Calculated properties

HISS gives TiNbZn [Imm2] a calculated E_gap of 0.00 eV.
PBEsol+DMFT gives PdPtSn2S8 [P-1] (ε_biax = +3.6% in the (100) plane) a calculated E_gap of 0.48 eV.
DFT (PBEsol) predicts that BeZnTe2 [P-4m2] (+0.8% uniaxial deformation along [110]) has a calculated E_gap of 1.61 eV.
DD-r2SCANH gives AlSc2Ga2N5 [R-3m] a calculated E_gap of 2.07 eV.